CH3CH2O(ads) → CH3CHO(ads) + H(ads) on the Pt(111) surface
functional: rev-vdW-DF2
remark: not checked against measurements
reaction energy (each species adsorbed separately): -0.40 eV